DFT results

formula	theory	shortest interatomic distance across the interface [Å]	interfacial dipole shift [eV]
TiAl(110) (P4/mmm)/SrP(10-10) (P-62m) stack	r2SCAN+rVV10	2.46	1.93